Computed values

SCAN+rVV10 run on Pd8As2P (space group C2/m), (100) face, 20.2 Å thick finished: density of states within about 0.2 eV of the Fermi level = 0.383 states/eV per atom
GGA-PBEsol run on IrPt (space group R-3m) finished: density of states within about 0.2 eV of the Fermi level = 1.247 states/eV per atom, mean Fermi velocity = 4.627 10⁵ m/s
GGA-PBEsol run on WRu3Al2, thin (110)-oriented layer, ~8 Å slab cut parallel to {110} of the cubic parent structure, with Ga occupying the outermost Al sites finished: density of states within about 0.2 eV of the Fermi level = 0.687 states/eV per atom
GGA-PBEsol run on Zr5Ag (space group P4/mmm) finished: density of states within about 0.2 eV of the Fermi level = 1.024 states/eV per atom, shear modulus (Hill average) = 37.00 GPa, Young's modulus (Hill average) = 99.01 GPa, elastic constant C11 = 154.0 GPa, elastic constant C12 = 52.61 GPa, elastic constant C13 = 92.92 GPa
HSE run on TiRh2Al3, thin (110)-oriented layer, thickness ≈ 8 Å, indices referred to the ordered cell finished: density of states within about 0.2 eV of the Fermi level = 0.440 states/eV per atom
rVV10 run on ReOF2 (space group C2/m), sheet, 2 layers finished: density of states within about 0.2 eV of the Fermi level = 0.239 states/eV per atom
r2SCAN+SOC run on SrRhGa3 (space group I4mm), (100) face, 13.0 Å thick (remark: doubtful: the cell's symmetry or starting geometry may have kept it from a lower structure) finished: density of states within about 0.2 eV of the Fermi level = 0.517 states/eV per atom
HSE run on HfGe2 (space group Cmcm), (100) surface, 3.8 Å film (remark: doubtful) finished: density of states within about 0.2 eV of the Fermi level = 0.300 states/eV per atom